DFT results

freieslebenite (AgPbS3Sb); HSE06; calculated least direct gap 1.93 eV; calculated band gap with spin-orbit coupling 1.62 eV; vs lab value: band gap 1.5 eV (freieslebenite)